DFT results

| Compound | Symmetry | Case | Method | Remark | Result |
|---|---|---|---|---|---|
| Ge5Se2Te3 | Cm | neutral Ge vacancy (site 4 of 5), 30-atom cell | HSE06 | - | computed highest occupied to lowest unoccupied eigenvalue gap 0.000 eV |
| Nb2Ti2SrO6 | P4/mmm | - | HSE06 | - | computed highest occupied to lowest unoccupied eigenvalue gap 0.146 eV |
| Zn3HgCd2Se6 | P3m1 | antimony-for-cadmium substitution (site 2 of 2), 12.5% Sb | B3LYP | - | computed highest occupied to lowest unoccupied eigenvalue gap 0.000 eV |
| tetragonal SrHfO3 | I4/mcm | Rb substituting for Sr, 1 in 8 | RS-DDH | - | computed highest occupied to lowest unoccupied eigenvalue gap 0.000 eV; largest local magnetic moment (spin contribution) 0.082 Bohr magnetons |
| Al3B4N7 | R3m | C substituting for N (site 2 of 7), 14.3% C | r2SCAN | - | computed highest occupied to lowest unoccupied eigenvalue gap 0.000 eV |
| MnSrF5 | C2/c | - | HSE06 | not the ground state | computed highest occupied to lowest unoccupied eigenvalue gap 3.139 eV; largest local magnetic moment (spin contribution) 3.765 Bohr magnetons |
| TaScMg2O6 | R3 | neutral scandium vacancy, 40-atom cell | DD-r2SCANH | - | computed highest occupied to lowest unoccupied eigenvalue gap 3.796 eV; M_tot per cell 3 Bohr magnetons; largest local magnetic moment (spin contribution) 0.803 Bohr magnetons |
| SrCaGe | P4/nmm | In substituting for Ca, 1 in 8 | mTASK | - | computed highest occupied to lowest unoccupied eigenvalue gap 0.000 eV |
| ZnC4H2O4 | C2/c | phosphorus-for-carbon substitution (next to 1 H), 6.25% P | HISS | - | computed highest occupied to lowest unoccupied eigenvalue gap 2.963 eV; M_tot per cell 1 Bohr magnetons; largest local magnetic moment (spin contribution) 0.172 Bohr magnetons |
| ordered Cd0.25Zn0.75S | P-4m2 | arsenic-for-sulfur substitution (next to 2 Cd and 2 Zn), 25% As | vdW-DF3-opt2 | - | computed highest occupied to lowest unoccupied eigenvalue gap 0.000 eV |
| Zr4Pb3CaO12 | P1 | neutral zirconium vacancy (site 2 of 4), 40-atom cell | LDA | - | computed highest occupied to lowest unoccupied eigenvalue gap 1.197 eV |
| HgS (mercury(II) sulfide) | P42/mnm | gold-for-mercury substitution, 1 in 16 | PBEsol | - | computed highest occupied to lowest unoccupied eigenvalue gap 0.000 eV |
| MgGeP2 | I-42d | Si substituting for Mg, 1 in 8 | r2SCAN | - | computed highest occupied to lowest unoccupied eigenvalue gap 0.000 eV |
| wurtzite cadmium monosulfide | - | tellurium-for-cadmium substitution, 1 in 24 | rMS-RPBEl | - | computed highest occupied to lowest unoccupied eigenvalue gap 0.720 eV |
| stannite CZGeSe | - | - | rev-vdW-DF2 | - | computed highest occupied to lowest unoccupied eigenvalue gap 0.000 eV |
| TeAs2 | P-3m1 | neutral tellurium vacancy (6-fold site), 63-atom cell | HSE06+D3(BJ) | - | computed highest occupied to lowest unoccupied eigenvalue gap 0.000 eV |